First-principles data

compound & space group & functional & remark & enthalpy of mixing ΔH_mix from the P21/m end members KCdFCl2 and KCdFBr2 [meV per atom] \\
\hline
KCdFBrCl & Pm & DFT-PBEsol & - & 2.034 \\
K2Cd2F2Br3Cl & Pm & PBEsol+D3 & doubtful: it includes the strain energy of another functional's geometry & 5.607 \\